Task: estimate the r2SCAN on PBEsol geometries result for antisite disorder in Al2Sc in Fd-3m (long-range order parameter 0.76, where 1 is ordered and 0 random).
Answer: density of states at the Fermi level 0.57 states/(eV atom) and energy above the perfect crystal 0.149 eV/atom